Simulation summary

Within transition-state theory on rev-vdW-DF2//r2SCAN+rVV10, butanethiol adsorbed on a-SiO2 (4.1 Si-CH3/nm²) (lateral cell area 1.45 nm², under 10 Pa of gas) (remark: not checked against measurements; one patch of a glass that a learned potential made; the slab may have a lower form) is found to have a lg θeq for molecular adsorption at 250 °C, with no reactions considered of -8.1.